crystal, symmetry, case, functional, remark, result
YLuN2, P-3m1, under biaxial strain of -1.2% in the (0001) plane, r²SCAN, -, "energy relative to the unstrained cell 5.791 meV/atom; mean in-plane stress, positive in tension -5.101 GPa"
KBa2O6I, R-3, +0.8% uniaxial strain parallel to [11-20], SevenNet-l3i5 (machine-learned potential), "doubtful: the cells may differ in a second way, such as a distortion that only some of them made, so their differences needn't come from the stated change", "energy relative to the unstrained cell -0.430 meV/atom; uniaxial stress, positive in tension 0.248 GPa"
scheelite-type ZrGeO4, -, [100]–[001] shear strain: +6.75%, SevenNet-l3i5 (machine-learned potential), -, energy relative to the unstrained cell 9.943 meV/atom; shear stress 4.306 GPa
B2 NiMn, -, under biaxial strain of +1% in the (001) plane, MEAM (force field), -, "energy relative to the unstrained cell -1.514 meV/atom; mean in-plane stress, positive in tension -1.588 GPa"
Ba2CuOsO6, I4/m, "(001) in-plane biaxial strain of -4.5%, no out-of-plane cell relaxation", SevenNet-l3i5 (machine-learned potential), doubtful, "energy relative to the unstrained cell 42.89 meV/atom; mean in-plane stress, positive in tension -11.70 GPa"
ordered Si0.5Ge0.3Sn0.2, Cm, -1.5% uniaxial strain parallel to [001], PBEsol, -, "energy relative to the unstrained cell 2.371 meV/atom; uniaxial stress, positive in tension -2.100 GPa"
ordered CoGa0.8Al0.2, P4/mmm, +0.75% uniaxial strain parallel to [110], HSE06, -, "energy relative to the unstrained cell 0.574 meV/atom; uniaxial stress, positive in tension 2.159 GPa"
CrB2, R-3m, under biaxial strain of +1.2% in the (10-10) plane, SevenNet-0 (machine-learned potential), -, "energy relative to the unstrained cell 2.448 meV/atom; mean in-plane stress, positive in tension 4.378 GPa"
LaSO, Cmce, -1.2% biaxial strain in the (010) plane, PET-OMAD-S (machine-learned potential), -, "energy relative to the unstrained cell 2.263 meV/atom; mean in-plane stress, positive in tension -1.466 GPa"
LaAgIn5, P4/mmm, -2.25% biaxial strain in the (001) plane, PBEsol, -, "energy relative to the unstrained cell 6.016 meV/atom; mean in-plane stress, positive in tension -1.802 GPa"
Te3As4, R-3m, under biaxial strain of -1.2% in the (0001) plane, r2SCAN+D3(BJ), -, "energy relative to the unstrained cell 2.300 meV/atom; mean in-plane stress, positive in tension -1.160 GPa"
NiAgCu2, P2/m, +2% biaxial strain in the (100) plane, EAM (force field), -, "energy relative to the unstrained cell 5.022 meV/atom; mean in-plane stress, positive in tension 2.887 GPa"